With r²SCAN, we obtain for Ti₆InSn (space group #11) (2 + 2 superlattice) an In–neighbour distance averaged over the 12 closest atoms of 2.951 Å and a Sn–neighbour distance averaged over the 12 closest atoms of 2.943 Å.
With GGA-PBEsol, we obtain for AlInB₄ (space group #51) (2 + 2 superlattice) an In–neighbour distance averaged over the 12 closest atoms of 2.556 Å.